DFT results

bare amorphous HfO2, reaction Mo(CO)6 → Mo(CO)5* + CO, 1.19 nm² cell, gas at 10 Pa
functional: transition-state theory on r2SCAN+rVV10
remark: one patch of a glass that a learned potential made
E_a,des of the gaseous product at 250 °C (Arrhenius): 0.17 eV
log10(A_des / s⁻¹) for the gaseous product at 250 °C: 14.4
lg(k_des/s⁻¹) for gaseous product desorption, T = 250 °C: 12.8